Calculated properties

Calculations on substitutional P on the S site (PS) in rhombohedral LuAgS2 (No. 166) with the study of a defect (r2SCAN, along one configuration coordinate) yield an acceptor emission bandwidth at RT of 0.35 eV and a HR factor of the defect of 15.9.

With r2SCAN, we obtain for substitutional As on the Se site (AsSe) in tetragonal KAl2PSe2 (No. 115) an acceptor emission bandwidth at RT of 0.37 eV and a HR factor of the defect of 13.4.

Calculations on substitutional P on the Cr site (PCr) in tetragonal zinc chromate (No. 82) with r2SCAN+rVV10 yield an acceptor emission bandwidth at RT of 0.62 eV.

With the study of a defect (r2SCAN+rVV10, along one configuration coordinate), we obtain for Ge on As's site in Al7As5Se3 (Pmc21) an acceptor emission bandwidth at RT of 0.31 eV and a HR factor of the defect of 7.4.

Calculations on P on S's site in ScAlSeS2 (Cmc21) with the study of a defect (r2SCAN+rVV10, along one configuration coordinate) (remark: relaxed again to a b axis 8% shorter than its try's) yield an acceptor emission bandwidth at RT of 0.44 eV and a HR factor of the defect of 20.0.

Calculations on substitutional Ni on the Cu site (NiCu) in tetragonal Li5CuS3 (No. 119) with the study of a defect (r2SCAN, along one configuration coordinate) yield an acceptor emission bandwidth at RT of 0.36 eV and a HR factor of the defect of 6.9.

Calculations on P on S's site in RbZn3GaS5 (C2/c) with r2SCAN yield an acceptor emission bandwidth at RT of 0.36 eV.

With the study of a defect (r2SCAN, along one configuration coordinate), we obtain for substitutional Be on the Al site (BeAl) in orthorhombic AgAlSnSe4 (No. 74) an acceptor emission bandwidth at RT of 0.18 eV.

Calculations on substitutional P on the S site (PS) in monoclinic CdZn2Be2S5 (No. 4) with the study of a defect (r2SCAN+rVV10, along one configuration coordinate) yield an acceptor emission bandwidth at RT of 0.33 eV and a HR factor of the defect of 8.1.

Calculations on Cd on In's site in CaIn2S4 (Fddd) with the study of a defect (r2SCAN+rVV10, along one configuration coordinate) yield an acceptor emission bandwidth at RT of 0.52 eV and a HR factor of the defect of 42.9.

Calculations on substitutional B on the C site (BC) in monoclinic Ge3Si37C40 (No. 8) with the study of a defect (r2SCAN+rVV10, along one configuration coordinate) yield an acceptor emission bandwidth at RT of 0.32 eV and a HR factor of the defect of 2.4.

With the study of a defect (r2SCAN+rVV10, along one configuration coordinate), we obtain for substitutional P on the S site (PS) in monoclinic HgZn2Be2S5 (No. 5) an acceptor emission bandwidth at RT of 0.31 eV and a HR factor of the defect of 7.3.

With the study of a defect (r2SCAN+rVV10, along one configuration coordinate), we obtain for substitutional Sb on the Te site (SbTe) in wurtzite magnesium telluride (No. 186) an acceptor emission bandwidth at RT of 0.35 eV and a HR factor of the defect of 14.6.

Calculations on As on Se's site in CuBe2AlSe4 (I-4) with the study of a defect (r2SCAN, along one configuration coordinate) yield an acceptor emission bandwidth at RT of 0.29 eV and a HR factor of the defect of 5.3.

Calculations on substitutional As on the Se site (AsSe) in rhombohedral NaInSe2 (No. 166) with the study of a defect (r2SCAN+rVV10, along one configuration coordinate) yield an acceptor emission bandwidth at RT of 0.35 eV and a HR factor of the defect of 21.0.